bare GaAs(110), F atom (bonded to C; 3.6 Å above the adsorbate-free surface's top heavy atom; one of 3 alike) of intact adsorbed hexafluoroacetylacetone (enol), coverage 0.74 per nm²
functional: r2SCAN+rVV10
F-C bond distance: 1.34 Å

(-111)-oriented monoclinic ZrO2 after surface hydroxylation (4.5 × 10¹⁴ OH/cm² in bridging sites), F atom (bonded to C; one of 2 alike) of intact adsorbed CHF3, areal coverage of 0.75 per square nanometer
functional: r2SCAN+rVV10
F-C bond distance: 1.33 Å
vertical distance above the highest heavy atom of the adsorbate-free surface: 2.9 Å

half-monolayer (2×1) phase of O in triply coordinated sites on Mo(110), F atom (bonded to C, and to Mo of the surface) of intact adsorbed CF2, areal coverage of 0.89 per square nanometer
functional: r2SCAN+rVV10
F-C bond distance: 1.44 Å
d(F–Mo_surf): 2.40 Å
vertical distance above the highest heavy atom of the adsorbate-free surface: 1.0 Å

bare W(110), F atom (bonded to C, and to W of the surface; one of 3 alike) of intact adsorbed hexafluorobutadiene, coverage 0.88 per nm²
functional: r2SCAN+rVV10
remark: at best metastable, as a reacted form is lower
F-C bond distance: 1.51 Å
d(F–W_surf): 2.24 Å
vertical distance above the highest heavy atom of the adsorbate-free surface: 2.2 Å